At the r2SCAN level, an O atom (bonded to 2 Ga and 1 Zn; 3.01 Å from the defect) at interstitial H (charge -1; as a hydroxyl; nearest metals Ga at 2.4 Å, Zn at 2.5 Å, Ga at 2.8 Å, In at 2.8 Å and Zn at 3.0 Å) in a-InGaZnO (In:Ga:Zn = 1:4:1) (remark: not checked against measurements; a learned potential made the glass; metals trap two of the electrons, and in HSE06 such forms are almost never as stable as charge +1; without the cell's charged background, about 0.2 eV higher per unit of positive charge; with the core hole its sign may differ) shows an initial-state ΔBE(O 1s) vs. the O mean in the defect-free film of -0.15 eV and an initial-state O 1s core-level binding energy shift relative to the same atom in the defect-free structure of -0.03 eV.
According to r2SCAN, an O atom (bonded to 3 Ga; 2.51 Å from the defect) at an O vacancy with one H 3.6 Å away (charge -1; as H on metal; the missing O was bonded to 1 In and 2 Ga; the metals nearest to the vacant site are In at 1.5 Å, Ga at 1.7 Å, In at 2.5 Å, Ga at 3.0 Å and Ga at 3.3 Å) in a-InGaO (In:Ga = 1:2) (remark: not checked against measurements; a learned potential made the glass; metals trap two of the electrons, and in HSE06 such forms are almost never as stable as charge +1; without the cell's charged background, about 0.2 eV higher per unit of positive charge; with the core hole its sign may differ) has an initial-state ΔBE(O 1s) vs. the O mean in the defect-free film of -0.38 eV and an initial-state O 1s core-level binding energy shift relative to the same atom in the defect-free structure of 0.23 eV.
At the r2SCAN level, an O atom (bonded to 3 Zn; 3.80 Å from the defect) at interstitial H (charge -1; as a hydroxyl; nearest metals Zn at 2.2 Å, Zn at 2.5 Å, Zn at 2.6 Å, In at 2.8 Å and In at 2.9 Å) in a-InZnO (In:Zn = 1:2) (remark: not checked against measurements; a learned potential made the glass; it may ionize in a larger cell; metals trap two of the electrons, and in HSE06 such forms are almost never as stable as charge +1; without the cell's charged background, about 0.2 eV higher per unit of positive charge; with the core hole its sign may differ) shows an initial-state ΔBE(O 1s) vs. the O mean in the defect-free film of -0.51 eV and an initial-state O 1s core-level binding energy shift relative to the same atom in the defect-free structure of -0.11 eV.